formula & system & method & remark & result \\
\hline
MoBr$_2$* → MoBr* + Br* on O-precovered, Si-terminated tetragonal MoSi$_2$(112) (12.1 O/nm²) & supercell area of 1.24 nm² & RPBE//rev-vdW-DF2 & the surface itself rearranges; the layer rearranges into a higher form than its reference, and a lower one may exist; the layer has a lower arrangement that the search missed; the saddle has no imaginary mode on a rigid slab; may include a further rebuilding of the surface; the products may have a lower form, or attract & E$_{TS}$ − E(separately adsorbed products) 1.23 eV \\
the reaction CH4* → CH3* + H* on Al/Ni-terminated NiAl(110) precovered with 12.8 Al per nm² & 0.94 nm² cell & rev-vdW-DF2 & this method missed its lab check on clean surfaces' barriers; the surface itself rearranges & E$_{TS}$ − E(separately adsorbed products) 1.39 eV \\
the reaction H2* → 2 H* on Mo(110) precovered with 1.1 PhEt per nm² & 1.75 nm² cell, PhEt: ethylbenzene & rev-vdW-DF2 & this method missed its lab check on clean surfaces' barriers & E$_{TS}$ − E(separately adsorbed products) 1.07 eV; E$_{TS}$ − E(gas-phase reactant) -0.33 eV \\
the reaction NH3* + F* → NH2* + HF* on Rh(111) precovered with 6.0 N per nm² & 1.01 nm² cell & optB88-vdW//rev-vdW-DF2 & the same calculation in rev-vdW-DF2 missed its lab check on clean surfaces' barriers; the layer rearranges into a lower form than its reference; the layer has a lower arrangement that the search missed & E$_{TS}$ − E(separately adsorbed products) 0.41 eV \\
C$_2$H$_5$* dissociation to C$_2$H$_4$* + H* over O-precovered (10.9 nm⁻²), Al-terminated θ-CuAl$_2$(001) & supercell area of 1.46 nm² & rev-vdW-DF2 & this method missed its lab check on clean surfaces' barriers; the surface itself rearranges; the layer rearranges into a higher form than its reference, and a lower one may exist; the layer has a lower arrangement that the search missed; may include a further rebuilding of the surface & E$_{TS}$ − E(separately adsorbed products) 0.57 eV \\
H$_2$(a) → 2 H(a) over Ir(111) predosed with O to 9.7 atoms/nm² & supercell area of 1.03 nm² & rev-vdW-DF2 & this method missed its lab check on clean surfaces' barriers; the layer rearranges into a higher form than its reference, and a lower one may exist; the barrier may be too high, as the path starts above the reactants' lowest state; a stray imaginary mode, so a lower structure may lie near; the search may have missed a lower arrangement of the layer; DFT didn't follow the whole path & E$_{TS}$ − E(separately adsorbed products) 0.45 eV \\
SiH$_4$* dissociation to SiH$_3$* + H* on Si/Ru(0001) with 11.8 Si atoms/nm² & supercell area of 1.02 nm² & r2SCAN+rVV10//rev-vdW-DF2 & the same calculation in rev-vdW-DF2 missed its lab check on clean surfaces' barriers; the surface itself rearranges; the layer rearranges into a lower form than its reference; the layer has a lower arrangement that the search missed & E$_{TS}$ − E(separately adsorbed products) 1.94 eV \\
SiH$_2$Cl$_2$(ad) → SiHCl$_2$(ad) + H(ad) on Co/Si-terminated CoSi(100) precovered with 8.5 × 10¹⁴ Cl atoms/cm² & supercell area of 1.17 nm² & r2SCAN+rVV10//rev-vdW-DF2 & the same calculation in rev-vdW-DF2 missed its lab check on clean surfaces' barriers; the surface itself rearranges; the energy of spin polarization is rev-vdW-DF2's; the layer rearranges into a higher form than its reference, and a lower one may exist; the products may have a lower form, or attract; getting through the layer probably has a higher barrier; the slab's lower magnetic state isn't used; the top lies below the separated reactants or products & E$_{TS}$ − E(separately adsorbed products) -0.25 eV \\
dissociation of adsorbed H$_2$O into adsorbed OH and H on the O-covered, Al-terminated RuAl(100) surface (20.5 O nm⁻²) & supercell area of 1.07 nm² & RPBE//rev-vdW-DF2 & the surface itself rearranges; an adsorbed state may be short-lived; the layer rearranges into a higher form than its reference, and a lower one may exist; the layer has a lower arrangement that the search missed; the barrier may be too high, as the path starts above the reactants' lowest state; may include a further rebuilding of the surface & E$_{TS}$ − E(separately adsorbed products) 3.86 eV \\
the reaction SiH3Cl* → SiH2Cl* + H* on Si-terminated CoSi2(111) precovered with 16.1 Si per nm² & 1.12 nm² cell & RPBE//rev-vdW-DF2 & DFT didn't follow the whole path & E$_{TS}$ − E(separately adsorbed products) 1.42 eV; E$_{TS}$ − E(gas-phase reactant) 0.85 eV \\
reaction Si3H8* + Cl* → SiH3SiH2SiH2* + HCl* on Si-terminated C54-TiSi2(111) precovered with 10.3 Cl per nm² & supercell area of 1.36 nm² & optB88-vdW//rev-vdW-DF2 & the same calculation in rev-vdW-DF2 missed its lab check on clean surfaces' barriers; the surface itself rearranges; the layer rearranges into a lower form than its reference; an adsorbed state may be short-lived; the layer has a lower arrangement that the search missed; the barrier may be too high, as the path starts above the reactants' lowest state; may include a further rebuilding of the surface & E$_{TS}$ − E(separately adsorbed products) 1.97 eV \\